Calculated properties

boron nitride (BN) (space group F-43m, cubic), cleavage fracture on (111) planes, cleaved between atomic layers 1.56 Å apart, one surface B-terminated and the other N-terminated by r²SCAN (remark: on a k-mesh that may miss the band edges) → calculated band gap at a rigid opening of 1.05 Å 1.23 eV, calculated band gap at a rigid opening of 1.4 Å 0.77 eV, calculated band gap at a rigid opening of 1.9 Å 0.67 eV, calculated band gap at a rigid opening of 2.6 Å 0.00 eV, calculated band gap at a rigid opening of 3.6 Å 0.00 eV
ZnS (space group F-43m), in tension along [100], other stresses relaxed by r²SCAN (remark: on a k-mesh that may miss the band edges) → calculated band gap at 0% tensile strain 2.69 eV, calculated band gap at 1% tensile strain 2.66 eV, calculated band gap at 2.5% tensile strain 2.61 eV, calculated band gap at 5% tensile strain 2.52 eV, calculated band gap at 7.5% tensile strain 2.42 eV, calculated band gap at 10% tensile strain 2.29 eV
hafnium oxide (HfO2) (space group Pca2_1, orthorhombic), polar o-phase (b < c < a setting), uniaxial tensile stress along [001], lateral stresses relaxed by r²SCAN (remark: on a coarse k-mesh that may miss the band edges) → band gap at the r2SCAN maximum stress 4.51 eV
zirconia (ZrO2) (space group Pca2_1, orthorhombic), polar o-phase (b < c < a setting), uniaxial tensile stress along [100], lateral stresses relaxed by HSE06 on r2SCAN geometries (remark: on a coarse k-mesh that may miss the band edges) → band gap at the r2SCAN maximum stress 5.72 eV
SiO2 (space group P41212), α-cristobalite structure, in tension along [001], other stresses relaxed by r²SCAN (remark: on a k-mesh that may miss the band edges; past the peak, where the crystal may have given way; past the first instability in r2SCAN) → calculated band gap at 52.5% tensile strain 1.49 eV